* bare W(110) surface, MoCl5 adsorbed on a full inhibitor layer of butanethiol (bound by BuSH → C4H9S* + ½ H2; 6.1 per nm²), less one molecule per cell,, in-plane cell area 1.48 nm²: r²SCAN+rVV10 (remark: not checked against measurements; it binds more strongly between the inhibitors; the adsorbed precursor is ionized, so this holds only at about one per cell; the reference layer relaxed to a lower form) adsorption energy of the intact molecule, negative when bound -2.20 eV
* hydroxyl-covered (1̄11) face of monoclinic-phase HfO₂ with 2.3 singly coordinated and 2.3 bridging OH species per nm², tetrakis(dimethylamido)hafnium adsorbed on a full inhibitor layer of (dimethylamino)trimethylsilane (bound by SiMe3(NMe2) + H* → SiC3H9* + C2H7N; 3.1 per nm²), less one molecule per cell,, in-plane cell area 1.31 nm²: ωB97M-V//r²SCAN+rVV10 (remark: not checked against measurements; the reference layer relaxed to a lower form) adsorption energy of the intact molecule, negative when bound -0.83 eV
* bare Ru(0001) surface, HfCl4 adsorbed on a full inhibitor layer of 1-octanethiol (bound by OctSH → C8H17S* + ½ H2; 5.7 per nm²), less one molecule per cell,, in-plane cell area 1.57 nm²: optB88-vdW//r²SCAN+rVV10 (remark: not checked against measurements; it binds more strongly between the inhibitors; the reference layer relaxed to a lower form) adsorption energy of the intact molecule, negative when bound -0.48 eV
* bare Cu(111) surface, tricarbonyl(trimethylenemethane)ruthenium adsorbed on a full inhibitor layer of HCOOH (bound by HCOOH → CHO2* + ½ H2; 6.7 per nm²), in-plane cell area 1.48 nm²: r²SCAN+rVV10 (remark: not checked against measurements) adsorption energy of the intact molecule, negative when bound -0.55 eV
* bare TiN(100) surface, bis(ethylcyclopentadienyl)ruthenium adsorbed on a full inhibitor layer of 1,2-ethanedithiol (bound by ethanedithiol → C2H5S2* + ½ H2; 3.4 per nm²), in-plane cell area 1.78 nm²: rev-vdW-DF2//r²SCAN+rVV10 (remark: not checked against measurements; the reference layer relaxed to a lower form) adsorption energy of the intact molecule, negative when bound -0.79 eV
* amorphous Si₃N₄ with surface densities of 4.3 NH₂ and 4.3 NH per nm², tricarbonyl(1,3-cyclohexadiene)ruthenium adsorbed on a full inhibitor layer of acetic acid (bound by AcOH + NH2* → C2H3O2* + NH3; 4.3 per nm²), in-plane cell area 1.16 nm²: r²SCAN+rVV10 (remark: not checked against measurements; one patch of a glass that a learned potential made; the slab has a lower form) adsorption energy of the intact molecule, negative when bound -0.77 eV
* α-cristobalite SiO₂(101) surface with a single-silanol density of 4.9 nm⁻², (1-ethyl-1,4-cyclohexadiene)(ethylbenzene)ruthenium adsorbed, in-plane cell area 1.63 nm²: optB88-vdW//r²SCAN+rVV10 (remark: not checked against measurements) adsorption energy of the intact molecule, negative when bound -1.16 eV
* amorphous WO3 with 4.1 OH per nm² (a model of tungsten's native oxide), MoO2Cl2 adsorbed on a full inhibitor layer of 3-hexyne (bound by hexyne + H* → C6H11*; 2.7 per nm²), 1.46 nm² cell: HSE06-D3(BJ)//r²SCAN+rVV10 (remark: not checked against measurements; one patch of a glass that a learned potential made) adsorption energy of the intact molecule, negative when bound -0.65 eV
* clean NiSi(010) (Pnma setting, b the shortest axis), bis(ethylcyclopentadienyl)ruthenium adsorbed, in-plane cell area 1.13 nm²: optB88-vdW//r²SCAN+rVV10 (remark: not checked against measurements; crowded by its periodic images; the adsorbed molecule has a nearly broken bond; the slab has a lower form) adsorption energy of the intact molecule, negative when bound -1.98 eV
* Si(100)-2×1 fully covered by H–Si–Si–NH₂ dimers with the same orientation along the row, tetrakis(dimethylamido)hafnium adsorbed on a full inhibitor layer of butanethiol (bound by BuSH + NH2* → C4H9S* + NH3; 3.4 per nm²), less one molecule per cell,, in-plane cell area 1.18 nm²: optB88-vdW//r²SCAN+rVV10 (remark: not checked against measurements) adsorption energy of the intact molecule, negative when bound -1.16 eV
* amorphous Al₂O₃ with 7.2 OH/nm², WOCl4 adsorbed on a full inhibitor layer of (dimethylamino)trimethylsilane (bound by SiMe3(NMe2) + H* → SiC3H9* + C2H7N; 2.7 per nm²), in-plane cell area 1.11 nm²: optB88-vdW//r²SCAN+rVV10 (remark: not checked against measurements; one patch of a glass that a learned potential made; the slab has a lower form) adsorption energy of the intact molecule, negative when bound -0.88 eV
* Mo(110), with half a layer of O in threefold hollows (2×1), bis(ethylcyclopentadienyl)ruthenium adsorbed on a full inhibitor layer of (dimethylamino)trimethylsilane (bound by SiMe3(NMe2) → SiC3H9* + C2H6N*; 1.1 per nm²), 1.82 nm² cell: optB88-vdW//r²SCAN+rVV10 (remark: not checked against measurements) adsorption energy of the intact molecule, negative when bound -1.09 eV